First-principles data

Pb2GeSn in No. 115 / SCAN / heat of formation 0.15 eV atom⁻¹
B2 CaPd / RPBE / mean atomic volume 23.2 Å3/atom
SnWO5 in No. 31 / DFT-LDA / heat of formation -2.13 eV atom⁻¹
Gd2O2Se in No. 164 / DFT (PBEsol) / largest atomic spin magnetic moment 6.776 μ_B
CsSnClI2 in No. 47, uniaxial [010] strain of -1% / HSE06 hybrid DFT / theoretical direct gap Eg,dir 2.427 eV
PtBrCl in Cc, +1.5% biaxial strain in the (010) plane / rev-vdW-DF2 / length of lattice vector a 12.35 Å / b-axis length 3.718 Å / c 6.932 Å / mass density 6.687 g/cm³ / average nearest-neighbor distance 2.378 Å / distance from bromine to the closest atom in its first coordination shell 2.440 Å
FePd in No. 166 / MEAM (force field) (remark: without LO-TO splitting) / highest-frequency Γ mode without LO–TO splitting 172 cm-1
GePb7 in P-43m / rSCAN (remark: doubtful: it includes the strain energy of another functional's geometry) / heat of formation 0.19 eV atom⁻¹
HgZnSe2 in No. 156, uniaxial [0001] strain of -2% / SevenNet-l3i5 (machine-learned potential) / strain energy per atom 2.355 meV atom⁻¹ / uniaxial stress σ (positive in tension) -1.368 GPa
Cu2O in Pn-3m, -3% uniaxial strain along [111] / DFT (PBEsol) / softest optical mode frequency at q = 0 (negative if unstable) 58.96 cm-1
La2Ti2O7 in Cmc21, -2.4% uniaxial strain along [010] / PET-OMat-S+D3(BJ) (machine-learned potential) / strain energy per atom 4.460 meV atom⁻¹ / uniaxial stress σ (positive in tension) -4.644 GPa
Al2PAs in No. 160 / DFT (PBE) / compression modulus 75 GPa
Hf2WTiO8 in Pm, -0.8% biaxial strain in the (001) plane / revPBE / theoretical band-gap energy 0.00 eV
t-Te, -4.5% [1-100] uniaxial strain, lateral dimensions fixed / PBE+D3(BJ) / softest optical mode frequency at q = 0 (negative if unstable) 75.95 cm-1
RbYCr2O6 in No. 123, uniaxial [100] strain of -2.4% / MACE-MPA-0 (machine-learned potential) / strain energy per atom 3.599 meV atom⁻¹ / uniaxial stress σ (positive in tension) -4.160 GPa
Ga4TeSe2S in No. 156 / PBE+D3(BJ) / average nearest-neighbor distance 2.474 Å / length of lattice vector a 3.821 Å / c 15.91 Å / mean Ga-site bond distance (CN = 4) 2.492 Å